DFT results

According to PBEsol+DMFT, V$_{F}^{0}$ in TiNaCs$_2$F$_6$ (No. 225) (supercell of 30 atoms) has a largest paramagnetic-state d-shell local moment at long times of 1.954 μB and a maximum short-time (τ = 0) d-shell moment of 2.045 μB.
According to PBEsol+DMFT, Co$_4$RuSi$_5$ (No. 65) has a largest paramagnetic-state d-shell local moment at long times of 0.257 μB, a maximum short-time (τ = 0) d-shell moment of 1.382 μB and a quasi-particle mass in units of the bare band mass of 1.448.
According to PBEsol+DMFT, Pb substituting for Sb in La3Co3Sb (P63/m) (1 in 4) has a largest paramagnetic-state d-shell local moment at long times of 0.635 μB and a maximum short-time (τ = 0) d-shell moment of 1.555 μB.
At the PBEsol+DMFT level, D019 Co$_3$Mo shows a largest paramagnetic-state d-shell local moment at long times of 0.257 μB and a maximum short-time (τ = 0) d-shell moment of 1.770 μB.
According to PBEsol+DMFT, Cu$_{In}$ (site 1 of 2) in VInO$_4$-I (substituted fraction x = 1/4) has a largest paramagnetic-state d-shell local moment at long times of 1.676 μB and a maximum short-time (τ = 0) d-shell moment of 1.754 μB.
According to PBEsol+DMFT, Mn$_{Ru}$ in SnRuVTi (No. 216) (substituted fraction x = 1/8) has a largest paramagnetic-state d-shell local moment at long times of 2.521 μB and a maximum short-time (τ = 0) d-shell moment of 2.901 μB.
At the PBEsol+DMFT level, W$_3$NbSe$_7$Te (No. 156) shows a largest paramagnetic-state d-shell local moment at long times of 0.238 μB and a maximum short-time (τ = 0) d-shell moment of 1.711 μB.
At the PBEsol+DMFT level, a (10$\bar{1}$0) slab of Nb$_2$ScB$_6$ (No. 191) (4.6 Å thick film) shows a largest paramagnetic-state d-shell local moment at long times of 0.131 μB, a maximum short-time (τ = 0) d-shell moment of 1.698 μB and a quasi-particle mass in units of the bare band mass of 1.069.
According to PBEsol+DMFT, GaCoMn$_2$ (No. 216) has a largest paramagnetic-state d-shell local moment at long times of 3.244 μB and a maximum short-time (τ = 0) d-shell moment of 3.477 μB.
At the PBEsol+DMFT level, MoMnFeAl (F-43m) shows a largest paramagnetic-state d-shell local moment at long times of 0.165 μB, a maximum short-time (τ = 0) d-shell moment of 1.860 μB and a quasi-particle mass in units of the bare band mass of 1.309.
According to PBEsol+DMFT, N substituting for B in Co2B (I4/mcm) (1 in 8) has a largest paramagnetic-state d-shell local moment at long times of 0.539 μB and a maximum short-time (τ = 0) d-shell moment of 1.540 μB.
According to PBEsol+DMFT, η-Cu$_2$Ti$_4$O has a largest paramagnetic-state d-shell local moment at long times of 0.431 μB and a maximum short-time (τ = 0) d-shell moment of 1.688 μB.
According to PBEsol+DMFT, a (100) film of Pt4Ni4Ga (about 8 Å thick (on the ordered crystal's own axes), with Fe for the outermost Ni) has a largest paramagnetic-state d-shell local moment at long times of 2.718 μB and a maximum short-time (τ = 0) d-shell moment of 2.875 μB.
At the PBEsol+DMFT level, V$_{Fe}^{0}$ (site 2 of 2) in Ga$_6$Fe$_6$Y (No. 71) (supercell of 26 atoms) shows a largest paramagnetic-state d-shell local moment at long times of 1.424 μB and a maximum short-time (τ = 0) d-shell moment of 2.151 μB.
According to PBEsol+DMFT, Ni$_2$Pt$_7$ (No. 162) has a largest paramagnetic-state d-shell local moment at long times of 0.555 μB and a maximum short-time (τ = 0) d-shell moment of 1.065 μB.
According to PBEsol+DMFT, NiTbSb$_2$ (No. 129) has a largest paramagnetic-state d-shell local moment at long times of 0.070 μB, a maximum short-time (τ = 0) d-shell moment of 0.954 μB and a quasi-particle mass in units of the bare band mass of 1.177.
According to PBEsol+DMFT, a (10$\bar{1}$0) slab of Ga$_2$Ni$_2$ScLa (No. 164) (3.7 Å thick film) has a largest paramagnetic-state d-shell local moment at long times of 0.046 μB, a maximum short-time (τ = 0) d-shell moment of 0.993 μB and a quasi-particle mass in units of the bare band mass of 1.085.
According to PBEsol+DMFT, AlRh$_4$ (No. 87) has a largest paramagnetic-state d-shell local moment at long times of 0.107 μB and a maximum short-time (τ = 0) d-shell moment of 1.269 μB.
According to PBEsol+DMFT, the (10-10) surface of Fe7Co2 (P-3m1) (6.9 Å film) has a largest paramagnetic-state d-shell local moment at long times of 2.587 μB and a maximum short-time (τ = 0) d-shell moment of 2.792 μB.
According to PBEsol+DMFT, a neutral V vacancy (next to 6 O) in MgV3O4F4 (Pm) (24-atom cell) has a largest paramagnetic-state d-shell local moment at long times of 1.673 μB and a maximum short-time (τ = 0) d-shell moment of 2.052 μB.
According to PBEsol+DMFT, Mo4SSe6Te (Pm) has a largest paramagnetic-state d-shell local moment at long times of 0.054 μB and a maximum short-time (τ = 0) d-shell moment of 1.758 μB.
At the PBEsol+DMFT level, a film with its surfaces parallel to the (110) planes of ZnCoIr$_2$ (thickness: approx. 8 Å) shows a largest paramagnetic-state d-shell local moment at long times of 0.878 μB, a maximum short-time (τ = 0) d-shell moment of 1.616 μB and a quasi-particle mass in units of the bare band mass of 1.631.
At the PBEsol+DMFT level, v$_{P}^{0}$ in NiVLaP$_2$ (No. 119) (supercell of 25 atoms) shows a largest paramagnetic-state d-shell local moment at long times of 1.697 μB and a maximum short-time (τ = 0) d-shell moment of 2.456 μB.
At the PBEsol+DMFT level, PtAl$_7$Fe$_8$ (No. 227) (far configuration) shows a largest paramagnetic-state d-shell local moment at long times of 0.878 μB and a maximum short-time (τ = 0) d-shell moment of 1.826 μB.
According to PBEsol+DMFT, a (001) slab of Ga$_5$CoIr$_6$ (No. 71) (6.4 Å thick film) has a largest paramagnetic-state d-shell local moment at long times of 0.781 μB, a maximum short-time (τ = 0) d-shell moment of 1.580 μB and a quasi-particle mass in units of the bare band mass of 1.244.
At the PBEsol+DMFT level, a film with its surfaces parallel to the (110) planes of IrW (t$_{film}$ ≈ 8 Å, surface ∥ parent {100}_cubic, outermost Ir → Co) shows a largest paramagnetic-state d-shell local moment at long times of 0.470 μB, a maximum short-time (τ = 0) d-shell moment of 1.528 μB and a quasi-particle mass in units of the bare band mass of 1.435.
According to PBEsol+DMFT, Cr$_2$WMo$_3$Nb$_2$N$_4$ (No. 107) has a largest paramagnetic-state d-shell local moment at long times of 1.876 μB and a maximum short-time (τ = 0) d-shell moment of 2.534 μB.
At the PBEsol+DMFT level, ZnFe (No. 123) shows a largest paramagnetic-state d-shell local moment at long times of 1.956 μB and a maximum short-time (τ = 0) d-shell moment of 2.365 μB.
According to PBEsol+DMFT, Ni$_3$PtCo$_3$Fe (No. 166) has a largest paramagnetic-state d-shell local moment at long times of 2.571 μB and a maximum short-time (τ = 0) d-shell moment of 2.783 μB.
According to PBEsol+DMFT, L10 FeNi (No. 123) has a largest paramagnetic-state d-shell local moment at long times of 2.234 μB and a maximum short-time (τ = 0) d-shell moment of 2.586 μB.
At the PBEsol+DMFT level, Pt2NiAg (P4/mmm) shows a largest paramagnetic-state d-shell local moment at long times of 0.406 μB, a maximum short-time (τ = 0) d-shell moment of 1.070 μB and a quasi-particle mass in units of the bare band mass of 1.495.
According to PBEsol+DMFT, Ge$_{Si}$ in Fe$_3$Sc$_2$Si (No. 194) (substituted fraction x = 1/6) has a largest paramagnetic-state d-shell local moment at long times of 1.173 μB and a maximum short-time (τ = 0) d-shell moment of 2.076 μB.